Calculated properties

crystal & symmetry & case & method & remark & result \\
\hline
RhSi & Pnma & B at a vacancy trap on the Rh sublattice, B coordination: 3 Si + 2 Rh & r²SCAN+rVV10 on rescaled r²SCAN geometries & not checked against measurements & binding energy E$_b$ between the vacancy and the B interstitial (zero-point vibrations omitted, positive if binding is favourable) 0.57 eV; trapping energy of interstitial boron at the vacancy (positive if trapping is favourable, including r2SCAN zero-point energy) 0.57 eV \\
Mo adatom on a pseudomorphic monolayer of Pd on Mo(110) & - & - & r²SCAN+rVV10 & functionals disagree on its spin; the added element's arrangement is assumed & closest Pd separation at the diffusion saddle point (lowest-barrier hop) 2.60 Å; perpendicular height at the transition state for the most favourable hop, referenced to the clean surface's highest atom 2.17 Å; Bader charge at the saddle point of the lowest-barrier hop 0.44 e; unsigned Hirshfeld spin moment of the adatom in the transition state for the easiest hop 4.27 μ_B \\
dissociation of adsorbed cyclo[CH$_2$CH$_2$CH$_2$CH$_2$CH] into cyclo[CH$_2$CH$_2$CH$_2$CHCH]* and H* on W(110) & - & - & RPBE//rev-vdW-DF2 & - & reaction barrier measured from the adsorbed reactant 0.26 eV \\
gas-phase DEA channel Al(NCO)$_2$ + e⁻ → Al(NCO)⁻ + NCO & - & - & CCSD(T)//ωB97X-D3(BJ) & not checked against measurements & thermochemical threshold at 0 K 2.94 eV \\
the gas-phase oxidative addition Rh(CH2CHCH2)(CO)2 + NH3 → RhH(CH2CHCH2)(NH2)(CO)2 & - & - & ωB97M-V//ωB97X-D3(BJ) & this method missed its lab check on transition metals' reaction enthalpies; a species has a lower, rearranged form & H(products) − H(reactants) at 298 K 121.1 kJ mol⁻¹; ΔG$_r$ at 1 bar and 100 °C 176.9 kJ mol⁻¹; ΔG$_r$ at 1 bar and 200 °C 191.8 kJ mol⁻¹; ΔG$_r$ at 1 bar and 300 °C 206.5 kJ mol⁻¹; ΔG$_r$ at 1 bar and 400 °C 220.9 kJ mol⁻¹ \\
monoclinic HfO2 & P21/c & Sr on Hf's site next to interstitial H, net spin 0 μB at charge +1 and 1 μB at charge 0 & DD-r²SCAN & one charge is never the lowest (negative U); the host also self-traps holes; from an extrapolated curve; such barriers missed their lab check, and real ones can be far lower & classical thermal barrier for hole capture from the 1D configuration-coordinate model, starting charge state 0 0.31 eV; activation barrier for capture of a hole at charge 0, Marcus model 0.41 eV \\
clean ruthenium (0001) surface & - & reaction Ru(PhEt)(Et-chd) → Ru(PhEt)* + Et-chd* (Ru(PhEt)(Et-chd) = (1-ethyl-1,4-cyclohexadiene)(ethylbenzene)ruthenium), 1.01 nm² surface unit cell & RPBE//r²SCAN+rVV10 & not checked against measurements & final-state energy with products adsorbed, relative to reactants at infinite separation -0.87 eV \\
gas-phase dissociative ionization e⁻ + AlMe2(SMe) → AlMe2⁺ + SMe + 2 e⁻ & - & - & r²SCAN-D4//ωB97X-D3(BJ) & not checked against measurements & thermochemical threshold at 0 K 10.04 eV \\
gas-phase ion-pair formation e⁻ + GaMe2(OtBu) → GaMe2⁺ + OtBu⁻ + e⁻ & - & - & B2GP-PLYP-D3(BJ)//ωB97X-D3(BJ) & not checked against measurements & thermochemical threshold at 0 K 8.28 eV \\
an isolated pair of neutral Sn and Sb atoms & - & lowest electronic state found & scalar-relativistic r²SCAN & - & highest occupied molecular orbital energy at a separation of 1.4 Å -4.17 eV; highest occupied molecular orbital energy at a separation of 1.5 Å -4.53 eV; highest occupied molecular orbital energy at a separation of 1.6 Å -4.86 eV; highest occupied molecular orbital energy at a separation of 1.8 Å -5.44 eV; highest occupied molecular orbital energy at a separation of 2 Å -5.89 eV; highest occupied molecular orbital energy at a separation of 2.2 Å -5.76 eV \\
Al-terminated Al$_3$Ta(110) with subsurface interstitial O & - & areal oxygen concentration 1.4 nm⁻², lowest-energy configuration with the atom in the first 2.15 Å below the surface & r²SCAN+rVV10 on rescaled rev-vdW-DF2 geometries & the same calculation in rev-vdW-DF2 missed its lab check on pure metals & absorption energy (μ_O = E(H$_2$O) − E(H$_2$), gas-phase references, exothermic negative) 0.53 eV; energy relative to the adsorbed state O* 2.19 eV \\
amorphous SiO$_2$ with an areal OH density of 4.1 groups/nm² & - & reaction O-H* + O-Mg(C5H5)* → (O)2Mg* + CpH (later ligand exchange; following O-H* + MgCp2 → O-Mg(C5H5)* + CpH; the grafted Mg is bonded to one O and one OH of the surface), surface cell area 1.45 nm² & r²SCAN+rVV10 & one patch of a glass that a learned potential made & ΔZPE‡ -0.13 eV; ZPE contribution to the reaction energy, taken to the separated products -0.05 eV \\
bare Cu(111) & - & one impact of a neutral 15 eV Ar atom, incident along the normal, aimed at a point 0.1 Å from the highest Cu atom, on a line that passes 0.10 Å from Cu at the top and 1.36 Å from Cu 2.1 Å below the top, slab at 0 K & PBEsol molecular dynamics & not checked against measurements; one trajectory, not a mean & maximum Ar penetration depth (measured from the highest target atom, negative above it) -1.34 Å; greatest recoil energy of any of the slab's atoms 10.23 eV \\
BH$_2$Cl on Ir(111) & - & - & rev-vdW-DF2 & this method missed its lab check & adsorption energy (negative values indicate binding) -2.07 eV; E$_f$ [BH$_3$(g)/HCl(g)/H$_2$(g) reference] -3.02 eV \\
NiSi & Pnma & interstitial titanium diffusion, lattice parameters b < a < c & RPBE on r²SCAN geometries & not checked against measurements & diffusion barrier along [010] 2.17 eV; activation energy for migration within the (001) plane 2.19 eV; migration barrier in all three dimensions 2.23 eV; transition-state solution energy of Ti, highest saddle, vs. elemental bulk Ti 3.78 eV; energy cost of the true interstitial over the most stable form, where it replaces a host atom on its site 1.31 eV; interstitial migration energy E$_m$ along a path that never takes a substitutional site 0.90 eV \\
InGaZnO4 & P2/m & W on In's site next to a vacancy of Ga, Ga and Zn ordered in rows, charge +1, spin 1/2, on the In site with 6 O at a mean 2.19 Å, about C1 symmetry, nucleus: Zn with 4 O at 1.95 to 2.00 Å, 1.96 Å from the atom with the most spin & HSE06 & not fully relaxed; the isotropic part lacks core polarization & ⁶⁷Zn HFC tensor eigenvalue of least magnitude -14.7 MHz; middle ⁶⁷Zn A-tensor principal value (ordered by magnitude) -18.2 MHz; zinc-67 hyperfine interaction along the principal axis of strongest coupling -22.5 MHz \\